- HfZr3Ga4Sb4 (I4mm): GGA-PBEsol density of states within about 0.4 eV of the Fermi energy 0.645 states/eV per atom, highest zone-center phonon frequency of the computed cell 223.3 cm^-1
- MgLi2SiTe4 (I-42m, No. 121): GGA-PBEsol (remark: without LO-TO splitting) highest phonon wavenumber at q = 0 (without LO–TO splitting) 381 cm^-1
- VNbGe4 (C2/m): r²SCAN+SOC density of states within about 0.2 eV of the Fermi energy 0.358 states/eV per atom
- ScAl3GeO8 (Cm): GGA-PBEsol bulk modulus B 167 GPa
- MgIr2Ga (P4/mmm, No. 123): r²SCAN density of states within about 0.2 eV of the Fermi energy 0.250 states/eV per atom, Fermi-surface average of v_F 9.576 10⁵ m/s
- YBS3 (C2/m, No. 12), +0.75% equibiaxial strain in (001): vdW-DF2 V/N 19.9 Å^3/atom
- SrMg2O3 (Immm, No. 71): GW (G₀W₀@PBEsol) theoretical energy gap 5.36 eV
- LaYIn2S6 (Pmn21): GGA-PBEsol V/N 22.1 Å^3/atom
- Mg2PtZn3 (R-3m, No. 166): SCAN+rVV10 density of states within about 0.2 eV of the Fermi energy 0.250 states/eV per atom
- EuAgSeF (P4/nmm, No. 129), +1% [110] uniaxial strain: GGA-PBEsol (remark: without LO-TO splitting) highest phonon wavenumber at q = 0 (without LO–TO splitting) 275 cm^-1
- Ba4N3F (Pm-3m): HISS theoretical energy gap 0.00 eV
- Mg6IrRh2 (P-3m1, No. 164): PET-OMAD-S (machine-learned potential) single-crystal elastic constant C44 35.45 GPa, Poisson's ratio (Hill) 0.287, longitudinal wave velocity of the polycrystalline aggregate 4.739 km/s, transverse wave speed c_T in a polycrystalline solid 2.590 km/s, Debye temperature from elastic constants 338.1 K
- Rb3AuI2 (I4/mmm, No. 139): GGA-PBEsol V/N 46.3 Å^3/atom
- Au2CaSiS4 (Pmn21): vdW-DF-cx theoretical energy gap 1.88 eV
- Rb2LiIrBr6 (P-3m1, No. 164), +2.4% equibiaxial strain in (11-20): rev-vdW-DF2 theoretical smallest direct gap 1.536 eV
- Ir3Li (P4/mmm, No. 123), fixed Ir3Zn cell: vdW-DF-cx Fermi-surface average of v_F 4.610 10⁵ m/s